Simulation summary

crystal & symmetry & system & theory & remark & result \\
\hline
amorphous InGaZnO₄ cooled from the melt at 3 K/ps & - & O atom (neighbours Ga at 1.96 Å (which has 5 O), Zn at 2.04 Å (4 O), Zn at 2.10 Å (5 O), In at 2.17 Å (6 O); 2.57 Å from the defect) at interstitial H (charge 0; as H on metal; nearest metals Zn at 1.7 Å, Zn at 1.8 Å, Ga at 2.9 Å, Zn at 3.4 Å and Zn at 3.5 Å) & r²SCAN & a learned potential made the glass; this form is never the stable one in HSE06 & isotropic ¹⁷O hyperfine coupling -12.4 MHz; principal ¹⁷O hyperfine value (smallest in size) -1.5 MHz; principal ¹⁷O hyperfine value (middle in size) -1.7 MHz; principal ¹⁷O hyperfine value (largest in size) -34.1 MHz \\
an isolated pair of neutral Cl and Y atoms & - & lowest electronic state found, relative to the separate atoms & scalar-relativistic CCSD(T) & not checked against measurements & interaction energy (0.2 Å apart) 11993.4 eV; interaction energy (0.35 Å apart) 3332.9 eV; interaction energy (0.4 Å apart) 2407.6 eV; interaction energy (0.45 Å apart) 1722.7 eV; interaction energy (0.5 Å apart) 1252.8 eV; interaction energy (0.6 Å apart) 718.5 eV \\
gaseous HfCp2(NH2) & - & name: amidobis(cyclopentadienyl)hafnium & ωB97X-D3(BJ) & - & zero-point energy 5.304 eV \\
bcc Mo(110) / Lu-terminated CrB-type LuSi(010) junction & - & stack given from the bottom upwards, 9:4 matched surface cells, coherency strain up to 1.5%, azimuthal misorientation 19° between successive crystals' close-packed rows & RPBE & the same calculation in r2SCAN missed its lab check; an idealized interface & work of adhesion (between the lower Mo and the upper LuSi) 2.13 J/m² \\
the reaction Al(iPr-amd)(C2H5)* → Al(C2H5)* + iPr-amd* on Al/Co-terminated CoAl(110) & - & iPr-amd: N,N'-diisopropylacetamidinate & rev-vdW-DF2 & this method missed its lab check & activation barrier from the adsorbed reactant 0.43 eV \\
O₂Si-back-bonded Si dangling bond near the SiO₂/Si(110) interface & - & 1.4 Å into the amorphous SiO2 from interface 1, total charge +1, reaction: Si-H + H in a bond of the channel → bare Si + H2 & r²SCAN & one path at one site in one model; the same calculation in HSE06 missed its lab check & energy of the initial state relative to the neutral dangling bond alone, H2 in the gas and a hole at the valence edge of Si -0.61 eV; energy of the transition state relative to the neutral dangling bond alone, H2 in the gas and a hole at the valence edge of Si 0.80 eV; energy of the final state relative to the neutral dangling bond alone, H2 in the gas and a hole at the valence edge of Si -0.36 eV \\
bare α-Al2O3(0001) & - & recoil ejection of Al from the surface, 1.37 nm² slab at 0 K, outermost Al with 3 bonds to substrate O, launched at 16.96 eV along the outward normal, single run & r²SCAN molecular dynamics & - & rise of the Al (at 4.94 fs) 0.54 Å; rise of the Al (at 10.31 fs) 1.07 Å; rise of the Al (at 15.52 fs) 1.52 Å; rise of the Al (at 23.02 fs) 2.05 Å; rise of the Al (at 31.72 fs) 2.58 Å; rise of the Al (at 40.14 fs) 3.02 Å \\
diamond cubic elemental silicon & - & Yᵢ center, charge +1, spin 1, about C3v symmetry, nucleus: Si with 4 Si at 2.31 to 2.35 Å, 4.87 Å from the atom with the most spin, mean of 3 alike & DD-PBE0 on HSE06 geometries & the ground state is unsure & net spin on the atom (in its Voronoi cell) 0.008 electrons \\
titanium monosilicide & Pnma & Co_Si center & RPBE & it's magnetic in only some functionals & local magnetic moment of the Co defect atom along the cell's 0.00 μB \\
otherwise H-saturated 4H-SiC(0001) & - & reaction BH2* → BH* + H* (decomposition of an adsorbed fragment; the group's H moves to a surface Si atom that is two bonds from its site) at two neighbouring top atoms (Si-BH2 and bare Si), cell cross-section 0.98 nm² parallel to the surface & ωB97M-V//r²SCAN+rVV10 & r2SCAN+rVV10 missed its lab check on barriers & activation barrier 0.66 eV; reverse barrier 0.26 eV \\
monoclinic HfO2 & P21/c & Te on O's site, on the O site with 3 Hf neighbours at a mean 2.08 Å, net spin 0 μB at charge 0 and 1 μB at charge -1 & r²SCAN & from an extrapolated curve; such values missed their lab check & relaxation energy (charge -1, from the geometry of charge 0) 0.59 eV; Huang Rhys factor (charge -1, from the geometry of charge 0) 17 \\
homogeneous gas reaction SiH₂Cl₂ + SiF₂ → SiH₂ClSiClF₂ (bond insertion) & - & - & ωB97X-D3(BJ) & - & activation entropy at 298 K and 1 bar (from separated reactants, singlet path) -166.5 J/(mol K); zero-point contribution to the activation enthalpy (from separated reactants, singlet path) 3.3 kJ/mol \\